SCAN+rVV10 predicts that BaPtO3 in P63mc has a formation energy of -1.86 eV atom⁻¹. PET-MAD-S 1.6 (machine-learned potential) gives V3Pd4 in P6/mmm a formation energy of -0.06 eV atom⁻¹. r2SCAN+rVV10 predicts that CoNiAg4 in P4/mmm has a formation energy of 0.28 eV atom⁻¹. PET-MAD-S 1.6 (machine-learned potential) predicts that MgZn3Se2STe in Cm has a formation energy of -0.94 eV atom⁻¹. optPBE-vdW gives Nb3SeS5 in R3 a formation energy of -1.12 eV atom⁻¹. GGA-PBEsol predicts that Ba2RuAlO6 in Fm-3m (remark: not the ground state) has a formation energy of -2.36 eV atom⁻¹. r2SCAN-L gives LiNbCu4 in F-43m a formation energy of 0.13 eV atom⁻¹. SCAN gives PbCdSe2 in P-4m2 (remark: doubtful: it includes the strain energy of another functional's geometry) a formation energy of -0.49 eV atom⁻¹.